The reaction CH3S* + H2 → MeSH + H* at a full inhibitor layer of methanethiol (bound by MeSH → CH3S* + ½ H2; 6.2 per nm²) on pristine TiN(100) (surface cell area 1.78 nm², p = 10 Pa) was studied in transition-state theory on optB88-vdW//r2SCAN+rVV10 (remark: r2SCAN+rVV10 missed its lab check on layers' densities and losses; the loss may only thin the layer), where its common logarithm of the net per-site reaction rate in s⁻¹ at 150 °C, competition from other reactions ignored equals -11.6, its common logarithm of the net per-site reaction rate in s⁻¹ at 250 °C, competition from other reactions ignored equals -8.0, its common logarithm of the net per-site reaction rate in s⁻¹ at 350 °C, competition from other reactions ignored equals -5.7 and its common logarithm of the net per-site reaction rate in s⁻¹ at 450 °C, competition from other reactions ignored equals -4.1. The reaction MoCl5 → MoCl3* + Cl* + Cl* (in which further bonds part too) on wurtzite-phase ZnO(0001) hydroxylated to a coverage of 5.6 bridge-bonded OH per nm² (surface cell area 1.08 nm², p = 10 Pa) was studied in transition-state theory on rev-vdW-DF2//r2SCAN+rVV10 (remark: this method missed its lab check on sticking probabilities; a lower path may exist; other bonds change too; the polar slab has an unscreened field), where its base-10 logarithm of the reverse rate coefficient in s⁻¹ at 250 °C equals -1.1 and its log10 of the fraction of impinging molecules that react at 250 °C equals 0.0. Within transition-state theory on ωB97M-V//r2SCAN+rVV10, the reaction O-[C3H9Si]* + Ru(EtCp)2 → O-Ru(EtCp)* + [C3H9Si]EtCp (Ru(EtCp)2 = bis(ethylcyclopentadienyl)ruthenium) at a full inhibitor layer of (dimethylamino)trimethylsilane (bound by SiMe3(NMe2) + H* → SiC3H9* + C2H7N; 2.5 per nm²), less one molecule per cell, on amorphous Si2N2O functionalized with NH2 at 1.7/nm², OH at 3.4/nm² and NH at 3.4/nm² (surface cell area 1.18 nm², p = 10 Pa) (remark: not checked against measurements; a higher saddle may lie on the way; from a constrained structure, not a true saddle; its edge-sharing tetrahedra may be unusually reactive; one patch of a glass that a learned potential made; the slab has a lower form; with estimated vibrations) is found to have a lg(k/s⁻¹) for the reaction starting from the adsorbed state, 250 °C of -28.7. Within transition-state theory on r2SCAN+rVV10, bis(ethylcyclopentadienyl)ruthenium adsorbed on a full inhibitor layer of aniline (bound by aniline → C6H6N* + ½ H2; 3.5 per nm²), less one molecule per cell, on W(110)-(2×1)-O (0.5 ML, threefold hollow sites) (surface cell area 1.70 nm², p = 10 Pa) (remark: not checked against measurements; with estimated vibrations) is found to have a log10 of the equilibrium fractional coverage by the intact molecule at 250 °C, ignoring reactions of -3.7. Within transition-state theory on optB88-vdW//r2SCAN+rVV10, the reaction Hf(MeCp)2Me2 → Hf(MeCp)Me2* + MeCp* (Hf(MeCp)2Me2 = dimethylbis(methylcyclopentadienyl)hafnium) at a full inhibitor layer of butanethiol (bound by BuSH → C4H9S* + ½ H2; 5.7 per nm²), less one molecule per cell, on clean ruthenium (0001) surface (surface cell area 1.57 nm², p = 10 Pa) (remark: not checked against measurements; from a constrained structure, not a true saddle; with estimated vibrations) is found to have a lg(k/s⁻¹) for the reaction starting from the adsorbed state, 250 °C of -43.4. The initial uptake of GeCl4 with no inhibitor on Si0.5Ge0.5(100) (2×1) with a single H on each atom of every dimer versus amorphous SiO2, 4.1 OH/nm² (P_prec = 10 Pa) was studied in transition-state theory on r2SCAN+rVV10 (no better than guessing on published processes) (remark: this method missed its lab check on sticking probabilities; first steps on ideal surfaces, not a film's selectivity; one patch of a glass that a learned potential made; the limits are for a further step that takes 1 s or no time; the reference surface relaxed to a lower form; the slab has a lower form; this approach missed its lab check on selectivity; uptake on H-terminated SiGe may be too low; uptake on SiO2 may be too high), where its log10[r_uptake(H-terminated SiGe)/r_uptake(SiO2)] at 400 °C (lower bound) equals -6.0, its log10[r_uptake(H-terminated SiGe)/r_uptake(SiO2)] at 500 °C (lower bound) equals -5.3, its log10[r_uptake(H-terminated SiGe)/r_uptake(SiO2)] at 600 °C (lower bound) equals -4.5, its high end of the range of log10 uptake rate ratios for H-capped SiGe over SiO2 at 400 °C equals -3.0, its high end of the range of log10 uptake rate ratios for H-capped SiGe over SiO2 at 500 °C equals -2.4 and its high end of the range of log10 uptake rate ratios for H-capped SiGe over SiO2 at 600 °C equals -2.0. Tetrakis(ethylmethylamido)hafnium adsorbed on clean WC(0001) (W-terminated) (0.88 nm² of surface per supercell) was studied in transition-state theory on optB88-vdW//r2SCAN+rVV10 (remark: not checked against measurements; a lower, reacted state exists; crowded by its periodic images), where its Arrhenius E_a for molecular desorption at 250 °C equals 3.64 eV, its log10 of the molecular desorption rate constant in s⁻¹ at 150 °C equals -19.1, its log10 of the molecular desorption rate constant in s⁻¹ at 250 °C equals -10.8, its log10 of the molecular desorption rate constant in s⁻¹ at 350 °C equals -5.2 and its log10 of the molecular desorption rate constant in s⁻¹ at 450 °C equals -1.2. Within r2SCAN+rVV10, tetrakis(dimethylamido)hafnium adsorbed on a full inhibitor layer of bis(dimethylamino)dimethylsilane (bound by SiMe2(NMe2)2 + H* → SiC4H12N* + C2H7N; 2.0 per nm²), less one molecule per cell, on a-MoO3 surface (4.1 OH nm⁻²) representing the native oxide of molybdenum (1.46 nm² of surface per supercell) (remark: one patch of a glass that a learned potential made) is found to have a d_min(Hf_molecule–O_surface) of 2.14 Å, a z(Hf, precursor) − z(top heavy atom, undisturbed layer) of -0.3 Å and a net Bader charge of the adsorbed molecule of 0.88 e. Within r2SCAN+rVV10, the reaction [C6H13S]* + MoO2Cl2 → Cl* + [C6H13S]MoO2Cl* at a full inhibitor layer of hexanethiol (bound by HexSH → C6H13S* + ½ H2; 5.9 per nm²), less one molecule per cell, on clean molybdenum (110) surface (1.54 nm² of surface per supercell) (remark: the reference layer relaxed to a lower form) is found to have a transition-state Bader charge of the reacting S atom of -0.63 e and a transition-state Bader charge of the reacting Cl atom of -0.64 e. The reaction Hf(NMe2)4 → C8H23HfN4* + H* (by C-H scission; Hf(NMe2)4 = tetrakis(dimethylamido)hafnium) at a full inhibitor layer of butylphosphonic acid (bound by BuPO3H2 → PC4H10O3* + ½ H2; 4.8 per nm²), less one molecule per cell, on clean platinum (111) surface (surface cell area 1.67 nm², p = 10 Pa) was studied in transition-state theory on optB88-vdW//r2SCAN+rVV10 (remark: not checked against measurements; the reference layer relaxed to a lower form; with estimated vibrations), where its lg(k/s⁻¹) for the reaction starting from the adsorbed state, 250 °C equals -7.7. Tricarbonyl(2,3-dimethylbutadiene)ruthenium adsorbed on pristine NiAl(110) (0.92 nm² of surface per supercell) was studied in r2SCAN+rVV10 (remark: the adsorbed molecule has a nearly broken bond), where its change in the cell's dipole moment on adsorption (positive if its positive end points outward) equals 0.68 e Å, its change in work function upon adsorption equals -1.33 eV, its vibrational zero-point term in the adsorption energy equals -0.01 eV and its harmonic-limit adsorption entropy at 250 °C, 1 bar equals -230 J/(mol K). The reaction Ru(C5H5)* + H2 → RuH* + CpH on amorphous Al2O3 with 7.2 OH per nm² after RuCp2 chemisorption by O-H* + RuCp2 → O-Ru(C5H5)* + CpH (1.11 nm² of surface per supercell) was studied in r2SCAN+rVV10 (remark: one patch of a glass that a learned potential made; the slab has a lower form), where its r(Ru–H) for the bond formed, product structure equals 1.55 Å. The reaction RuCp2 → Ru(C5H5)* + C5H5* (opening one of the surface's Si-O bonds; RuCp2 = bis(cyclopentadienyl)ruthenium) on amorphous SiO2 with 4.1 Si-CH3 groups/nm² (surface cell area 1.45 nm², p = 10 Pa) was studied in transition-state theory on optB88-vdW//r2SCAN+rVV10 (remark: r2SCAN+rVV10 missed its lab check on sticking probabilities; may include the release of crowding strain; one patch of a glass that a learned potential made; the saddle may be that of another motion; the slab may have a lower form), where its Arrhenius activation energy of the reaction from the adsorbed state at 250 °C equals 4.28 eV, its lg(k/s⁻¹) for the reaction starting from the adsorbed state, 250 °C equals -28.8, its base-10 logarithm of the reverse rate coefficient in s⁻¹ at 250 °C equals 10.1 and its log10 of the gross forward rate per site in s⁻¹ at 250 °C, not corrected for the reverse reaction equals -35.4. The reaction O-[C4H12NSi]* + Hf(NMe2)4 → O-Hf(NMe2)3* + [C4H12NSi]NMe2 (Hf(NMe2)4 = tetrakis(dimethylamido)hafnium) at a full inhibitor layer of bis(dimethylamino)dimethylsilane (bound by SiMe2(NMe2)2 + H* → SiC4H12N* + C2H7N; 2.8 per nm²), less one molecule per cell, on OH-covered wurtzite CoO(0001) (5.7 bridging OH/nm²) as a model for the native oxide on Co (1.40 nm² of surface per supercell) was studied in HSE06-D3(BJ)//r2SCAN+rVV10 (remark: not checked against measurements), where its energy of the separated products relative to the separated reactants equals -0.24 eV. Methoxo(methyl)bis(methylcyclopentadienyl)hafnium adsorbed on NH2/H-terminated Si(100)-(2×1) (one of each per dimer, all NH2 on the same side of the dimer row) (surface cell area 1.18 nm², p = 10 Pa) was studied in transition-state theory on ωB97M-V//r2SCAN+rVV10 (remark: not checked against measurements; crowded by its periodic images), where its log10 of the equilibrium fractional coverage by the intact molecule at 250 °C, ignoring reactions equals -7.6. Within transition-state theory on r2SCAN+rVV10, the reaction HfCpCl3 → Hf(C5H5)Cl2* + Cl* (HfCpCl3 = trichloro(cyclopentadienyl)hafnium) on clean cobalt (0001) surface (surface cell area 0.84 nm², p = 10 Pa) (remark: this method missed its lab check on sticking probabilities) is found to have an Arrhenius activation energy of the reaction from the adsorbed state at 250 °C of 0.16 eV, a log10(ν / s⁻¹) of the reaction out of the adsorbed state at 250 °C of 12.4, a lg(k/s⁻¹) for the reaction starting from the adsorbed state, 250 °C of 10.9, a base-10 logarithm of the reverse rate coefficient in s⁻¹ at 250 °C of 9.1 and a log10 of the gross forward rate per site in s⁻¹ at 250 °C, not corrected for the reverse reaction of 4.1.